Calculated properties

MACE-MPA-0 (machine-learned potential) predicts that KNaTa₂O₆ (potassium sodium tantalum oxide) (Fm3̄m) (-4.5% biaxial (001) strain at constant perpendicular cell length) has an energy relative to the unstrained cell of 88.88 meV/atom and a mean in-plane stress, positive in tension of -27.94 GPa.

PBEsol predicts that normal spinel MgAl₂O₄ (+2.4% [111] uniaxial strain) has an energy relative to the unstrained cell of 5.758 meV/atom and a uniaxial stress, positive in tension of 8.094 GPa.

PBEsol predicts that rhombohedral LaAlO₃ (R3̄c) (+0.8% (101̄0) biaxial strain) has an energy relative to the unstrained cell of 0.757 meV/atom and a mean in-plane stress, positive in tension of 2.277 GPa.

LDA predicts that tungstenite (WS₂) (P6₃/mmc) (+0.75% (0001) biaxial strain) has an energy relative to the unstrained cell of 1.877 meV/atom and a mean in-plane stress, positive in tension of 2.309 GPa.

r2SCAN predicts that Sn₂Pt₂S₇Te (Cm) (shear strain of +1.8% between the [001] and [010] directions) has an energy relative to the unstrained cell of 0.538 meV/atom and a shear stress of 0.411 GPa.

PET-OMat-S (machine-learned potential) predicts that rock-salt InP (Fm-3m) (-1.5% uniaxial strain along [111]) has an energy relative to the unstrained cell of 0.980 meV/atom and a uniaxial stress, positive in tension of -1.000 GPa.

r2SCAN predicts that PdTl₂F₆ (palladium thallium fluoride) (Fm3̄m) (-2.25% [110] uniaxial strain) has an energy relative to the unstrained cell of 0.591 meV/atom and a uniaxial stress, positive in tension of -0.502 GPa.

AM05 gives YSH (P6̄m2) (-1.6% (112̄0) biaxial strain) an energy relative to the unstrained cell of 5.458 meV/atom and a mean in-plane stress, positive in tension of -3.804 GPa.

PET-OMat-S (machine-learned potential) predicts that monoclinic ZrO₂ (P2₁/c) (-1.2% [010] uniaxial strain) has an energy relative to the unstrained cell of 1.033 meV/atom and a uniaxial stress, positive in tension of -2.338 GPa.

rVV10 gives Al₄Se₃S₃ (Cm) (-0.5% [001] uniaxial strain) an energy relative to the unstrained cell of 0.160 meV/atom and a uniaxial stress, positive in tension of -0.463 GPa.

PET-MAD-S 1.6 (machine-learned potential) gives Nb₄N₅ (niobium nitride) (I4/m) (+0.8% (001) biaxial strain) an energy relative to the unstrained cell of 2.357 meV/atom and a mean in-plane stress, positive in tension of 4.045 GPa.

r2SCAN gives PtN2 (Pa-3) (-1.5% uniaxial strain along [001]) an energy relative to the unstrained cell of 5.108 meV/atom and a uniaxial stress, positive in tension of -11.91 GPa.